Calculated properties

- β-Si3N4(0001) with 6.0 OH/nm² and 6.0 NH/nm², tetrakis(dimethylamido)hafnium adsorbed on a full inhibitor layer of (dimethylamino)trimethylsilane (bound by SiMe3(NMe2) + H* → SiC3H9* + C2H7N; 2.0 per nm²), surface cell area 1.50 nm², p = 10 Pa: transition-state theory on HSE06-D3(BJ)//r²SCAN+rVV10 (remark: not checked against measurements; the slab has a lower form; with estimated vibrations) log10 of the equilibrium fractional coverage by the intact molecule, ignoring reactions (250 °C) -10.4
- bare Ru(0001) surface, tetrakis(tert-butoxo)hafnium adsorbed on a full inhibitor layer of 3-hexyne (bound by hexyne → C6H9* + ½ H2; 3.2 per nm²), surface cell area 1.57 nm², p = 10 Pa: transition-state theory on rev-vdW-DF2//r²SCAN+rVV10 (remark: not checked against measurements; with estimated vibrations) log10 of the equilibrium fractional coverage by the intact molecule, ignoring reactions (250 °C) -9.7